DFT results

Task: estimate the MACE-MPA-0 (machine-learned potential) result for a (010) slab of scandium gallium nitride (Sc5GaN6) (C2/m) (thickness t = 14.1 Å).
Answer: surface energy per unit area 2.42 J/m^2

Q: What does DFT-r2SCAN give for neutral Rh on the Mo site in Mo-Rh compound MoRh2 (Cmcm) (36-atom host supercell)?
A: The mean outward displacement of first-shell atoms from the defect site is -0.003 Å and the maximum change in position of a host atom is 0.052 Å.

Q: What does SG4 give for a neutral missing Ag atom in CuPt-type AgPd (32-atom supercell, Pd-rich conditions) (remark: doubtful: it includes the strain energy of another functional's geometry)?
A: The formation energy is 1.49 eV.

Q: What does MACE-MPA-0 (machine-learned potential) give for the (100) surface of La2Ir2Ni (Immm) (6.4 Å film)?
A: The surface energy per unit area is 1.20 J/m^2.

Q: What does DFT (LDA) give for WTi2O6 (P-31m)?
A: The density of states N(E) averaged over approximately E_F ± 0.2 eV is 0.659 states/eV per atom, the spin polarization around the Fermi energy is 18.72 % and the largest local spin magnetic moment μ_spin is 0.517 μB.

Q: What does MS-B86bl give for a (10-10) slab of Rh-Sn compound RhSn (P63/mmc) (thickness t = 10.1 Å) (remark: doubtful: it includes the strain energy of another functional's geometry)?
A: The surface energy per unit area is 1.18 J/m^2.

Q: What does HSE12 give for an Al dopant on a Zn site in ZnCr4C2P (P-6m2) (1/4 substitution)?
A: The density of states N(E) averaged over approximately E_F ± 0.4 eV is 0.208 states/eV per atom, the spin polarization around the Fermi energy is -15.54 %, the M_tot per cell is 43.31 μB and the largest local spin magnetic moment μ_spin is 2.783 μB.

Task: estimate the DFT-r2SCAN result for a neutral missing Bi atom in CaMg2PBi (P3m1) (45-atom host supercell, chemical potentials taken from the elemental phases).
Answer: formation energy 2.71 eV